Zn4SnSe5 (I4/mmm) (at 10 gigapascals) was studied in DFT (PBEsol), where its cell volume per atom equals 18 Å³/atom.

Within r2SCAN meta-GGA, ordered Ba0.5Sr0.5Co2P4 (P4/mmm) (at 12 gigapascals) is found to have a cell volume per atom of 15 Å³/atom.

Pt3Ti (Pmmn) was studied in DFT (PBEsol), where its ΔEf equals -0.8 eV atom⁻¹.

Within Stillinger-Weber (force field), Hg4Cd2S3Se3 (P3m1) ((0001) biaxial strain, ε∥ = +3.6%, ε⊥ = 0) is found to have a strain energy per atom of 28.38 meV per atom and an average in-plane normal stress (+ tensile, − compressive) of 4.485 GPa.

Na3SeO4F (I4/mcm) was studied in SevenNet-l3i5 (machine-learned potential) (remark: without LO-TO splitting), where its highest-frequency Γ mode without LO–TO splitting equals 871 1/cm.

Pt5AgNi (R3m) was studied in r2SCAN meta-GGA, where its ΔEf equals 0.0 eV atom⁻¹.

AlMgY2 (P4/mmm) was studied in HSE12, where its average DOS within approximately ±0.2 eV of the Fermi level equals 0.296 states/eV per atom and its avg. Fermi velocity vF equals 6.294 10⁵ m/s.

WSc6O12 (R-3) was studied in r2SCAN meta-GGA, where its calculated energy band gap equals 3.6 eV.

ordered Hg0.5Cd0.5S0.5Se0.5 (P3m1) was studied in r2SCAN meta-GGA (remark: doubtful: the gap is so narrow that the bands may be inverted), where its electron effective mass equals 0.03 m0.

TaLuN2O (P21/c) (cell parameters taken from LaTaN2O) was studied in DFT (PBEsol), where its electron effective mass equals 0.56 m0.

Al2B4As3PSb2 (Cm) (+3% [010] uniaxial strain) was studied in r2SCANh+SOC, where its calculated smallest valence-to-conduction band gap at the same k-point equals 0.935 eV.

Within v2-sregTM, Pd3Co3Fe (Imm2) (at 4 gigapascals) is found to have an average DOS within approximately ±0.2 eV of the Fermi level of 0.671 states/eV per atom, a near-EF spin polarization of -63.21 % and a largest local magnetic moment (spin contribution) of 2.877 μB.

La2Pd4GaAl3 (P-4m2) was studied in vdW-DF, where its calculated energy band gap equals 0.0 eV.

ZnRb2Po2 (Ibam) was studied in r2SCAN meta-GGA, where its cell volume per atom equals 42 Å³/atom.

NaPb2GaO4 (I-42m) was studied in DFT (PBEsol) (remark: doubtful: the cell is unstable against strain in DFT), where its single-crystal elastic constant C11 equals 83.00 GPa, its single-crystal elastic constant C12 equals 63.04 GPa, its single-crystal elastic constant C13 equals 57.99 GPa, its single-crystal elastic constant C33 equals 54.70 GPa and its single-crystal elastic constant C44 equals -44.84 GPa.

Within HSE06 hybrid DFT, AgCuSb2Se4 (Pmn21) (cell parameters taken from CuAgSb2S4) is found to have a calculated smallest valence-to-conduction band gap at the same k-point of 1.352 eV.